Calculations on SrB₂S₄ [Cccm] with HSE06 yield a theoretical E_g of 3.5 eV.